We ran DFT-r2SCAN on a Ga atom (bonded to 4 O; 2.02 Å from the defect) at an O vacancy (charge +2; the missing O was bonded to 2 Ga and 1 Zn; nearest metals Ga at 1.8 Å, Ga at 2.0 Å, Zn at 2.3 Å, Zn at 3.0 Å and Zn at 3.7 Å) in InGaZnO4 in a low-density amorphous state at 5.24 g/cm³ (remark: not checked against measurements; a learned potential made the glass; includes a lasting rearrangement of the glass; without the cell's charged background, about 0.2 eV higher per unit of positive charge; with the core hole its sign may differ) and found that its Ga 1s binding energy shift in the initial-state approximation, relative to the Ga mean in the pristine film is -0.03 eV and its initial-state ΔBE(Ga 1s) vs. the same atom without the defect is -0.09 eV.